Computed values

At the r²SCAN+D4 level, a neutral Zn vacancy (site 1 of 4) in orthorhombic ordered ZnS0.5Se0.5 [Pmc2_1, No. 26] (32-atom cell, from the pure elements) shows a defect formation enthalpy ΔH_f of 3.78 eV.

At the DFT-r2SCAN level, a neutral La vacancy (site 1 of 2) in La3Pt2Si4 [C2/m] (27-atom cell, from the pure elements) shows a defect formation enthalpy ΔH_f of 4.65 eV.

According to optB88-vdW, a neutral Ca vacancy (next to 12 Al, 3 Ca and 1 Y) in Ca3YAl8 [P3m1] (36-atom cell, from the pure elements) (remark: doubtful: it includes the strain energy of another functional's geometry) has a defect formation enthalpy ΔH_f of 1.89 eV.

At the vdW-DF2 level, a neutral Hf vacancy in tetragonal HfN5NbZr3 [I4mm, No. 107] (50-atom cell, from the pure elements) (remark: doubtful: it includes the strain energy of another functional's geometry) shows a defect formation enthalpy ΔH_f of 0.61 eV.

According to r²SCAN+rVV10, a neutral Si vacancy (site 8 of 8) in triclinic CSi8Sn [P1, No. 1] (30-atom cell, from the pure elements) has a defect formation enthalpy ΔH_f of 3.78 eV.

At the DFT-r2SCAN level, a neutral Ga vacancy in trigonal Ga2MnRh3 [P-3m1, No. 164] (36-atom cell, from the pure elements) (remark: doubtful: it includes the strain energy of another functional's geometry) shows a defect formation enthalpy ΔH_f of 3.23 eV.

At the DFT (LDA) level, a neutral Sb-on-Ni antisite defect (site 1 of 3) in tetragonal Ni6Sb [P4/mmm, No. 123] (28-atom cell, Sb-rich) (remark: doubtful: it includes the strain energy of another functional's geometry) shows a defect formation enthalpy ΔH_f of -0.68 eV.

According to DFT (LDA), a neutral As-on-P antisite in Ga3PAs2 [C2221] (24-atom cell, from the pure elements) (remark: doubtful: it includes the strain energy of another functional's geometry) has a defect formation enthalpy ΔH_f of 0.12 eV.

At the MACE-MPA-0 (machine-learned potential) level, a neutral Al vacancy in CaPtZnAl2 [I4mm] (25-atom cell, from the pure elements) shows a defect formation enthalpy ΔH_f of 1.61 eV.

According to DFT-PBEsol, a neutral O vacancy (4-fold site) in rhombohedral BiNbO6Sr2 [R3, No. 146] (30-atom cell, from the pure elements) has a defect formation enthalpy ΔH_f of 4.55 eV.

At the DFT-r2SCAN level, a neutral Cd-on-Zn antisite defect (site 1 of 2) in rhombohedral ordered Cd0.5Zn0.5Se [R3m, No. 160] (32-atom cell, from the pure elements) shows a defect formation enthalpy ΔH_f of 0.16 eV.

According to DFT-PBEsol, a neutral Ag-on-Te antisite defect in hexagonal AgSc6Te2 [P-62m, No. 189] (27-atom cell, from the pure elements) has a defect formation enthalpy ΔH_f of 2.78 eV.

At the rev-vdW-DF2 level, a neutral Ru vacancy in tetragonal GeLaRu [P4/nmm, No. 129] (24-atom cell, from the pure elements) (remark: doubtful: it includes the strain energy of another functional's geometry) shows a defect formation enthalpy ΔH_f of 1.13 eV.

At the PET-OMat-S (machine-learned potential) level, a neutral Ge-on-Rh antisite defect in tetragonal Ge2PdRhSr [P4/nmm, No. 129] (30-atom cell, from the pure elements) shows a defect formation enthalpy ΔH_f of 1.55 eV.

According to DFT-PBEsol, a neutral Se-on-S antisite defect (site 3 of 3) in orthorhombic HgS3Se2Zn4 [Imm2, No. 44] (30-atom cell, from the pure elements) has a defect formation enthalpy ΔH_f of 0.22 eV.

According to DFT-r2SCAN, a neutral Sr vacancy in trigonal AlSi2Sr [P-3m1, No. 164] (32-atom cell, from the pure elements) has a defect formation enthalpy ΔH_f of 3.22 eV.

According to r²SCAN-L, a neutral Hf vacancy in cubic AlHfO6Sr2 [Fm-3m, No. 225] (40-atom cell, from the pure elements) (remark: doubtful: it includes the strain energy of another functional's geometry) has a defect formation enthalpy ΔH_f of 17.14 eV.

According to SOGGA, a neutral Pd vacancy in rhombohedral Co3Ni3Pd [R3, No. 146] (28-atom cell, from the pure elements) (remark: doubtful: it includes the strain energy of another functional's geometry) has a defect formation enthalpy ΔH_f of 2.34 eV.

According to optB88-vdW, a neutral Mg vacancy (next to 2 Al and 10 Mg) in Mg14AlSn [P312] (48-atom cell, from the pure elements) (remark: doubtful: it includes the strain energy of another functional's geometry) has a defect formation enthalpy ΔH_f of 0.52 eV.

According to DFT (LDA), a neutral Cs vacancy in cubic Cs2IrF6 (cesium hexafluoroiridate(IV)) [Fm-3m, No. 225] (36-atom cell, from the pure elements) (remark: doubtful: it includes the strain energy of another functional's geometry) has a defect formation enthalpy ΔH_f of 5.32 eV.

According to SevenNet-0 (machine-learned potential), a neutral Ti vacancy (site 2 of 3) in monoclinic C2Hf2N5Ti5 [C2/m, No. 12] (42-atom cell, from the pure elements) has a defect formation enthalpy ΔH_f of 4.16 eV.

At the DFT-HSE06 level, a neutral Ti-on-Ni antisite defect (site 4 of 4) in tetragonal Ni9Sb2Ti [P4/mmm, No. 123] (48-atom cell, from the pure elements) (remark: doubtful: it includes the strain energy of another functional's geometry) shows a defect formation enthalpy ΔH_f of 0.22 eV.

According to DFT-HSE06, a neutral P-on-Cu antisite defect in cubic Cu3PS4 (copper thiophosphate) [P-43m, No. 215] (32-atom cell, from the pure elements) (remark: doubtful: it includes the strain energy of another functional's geometry) has a defect formation enthalpy ΔH_f of 2.46 eV.

At the DFT-r2SCAN level, a neutral Ge vacancy (next to 5 Ge, 2 Nb and 3 Ti) in orthorhombic Ge6Nb2Ti [C222, No. 21] (36-atom cell, from the pure elements) shows a defect formation enthalpy ΔH_f of 1.77 eV.

According to DFT-HSE06, a neutral S vacancy (next to 1 Ag and 3 Cr) in rhombohedral Ag2Cr3S8Ta [R-3m, No. 166] (28-atom cell, from the pure elements) (remark: doubtful: it includes the strain energy of another functional's geometry) has a defect formation enthalpy ΔH_f of 2.49 eV.

At the DFT-r2SCAN level, a neutral As vacancy (next to 2 B and 2 Ga) in Ga3B2As5 [Imm2] (50-atom cell, from the pure elements) shows a defect formation enthalpy ΔH_f of 3.07 eV.

At the DFT-PBEsol level, a neutral Mg-on-Sn antisite in Mg2Au4Sn [C2/m] (42-atom cell, from the pure elements) shows a defect formation enthalpy ΔH_f of -1.02 eV.

At the DFT-PBEsol level, a neutral Hf-on-Cu antisite defect in tetragonal Cu2GaHf2InPd2 [P-4m2, No. 115] (32-atom cell, from the pure elements) shows a defect formation enthalpy ΔH_f of 0.97 eV.

At the PET-OMat-S (machine-learned potential) level, a neutral native P interstitial in triclinic Al6AsPSb4 [P1, No. 1] (48-atom cell, from the pure elements) shows a defect formation enthalpy ΔH_f of 1.71 eV.

At the DFT (LDA) level, a neutral W vacancy in cubic NbW4Zr [F-43m, No. 216] (24-atom cell, from the pure elements) (remark: doubtful: it includes the strain energy of another functional's geometry) shows a defect formation enthalpy ΔH_f of 3.94 eV.

At the DFT-HSE06 level, a neutral Se-on-S antisite defect (site 1 of 5) in trigonal Mo3S5Se [P3m1, No. 156] (36-atom cell, from the pure elements) (remark: doubtful: it includes the strain energy of another functional's geometry) shows a defect formation enthalpy ΔH_f of 0.26 eV.

At the DFT-HSE06 level, a neutral Ag vacancy in cubic AgF6Fr2 [Fm-3m, No. 225] (36-atom cell, from the pure elements) (remark: doubtful: it includes the strain energy of another functional's geometry) shows a defect formation enthalpy ΔH_f of 6.54 eV.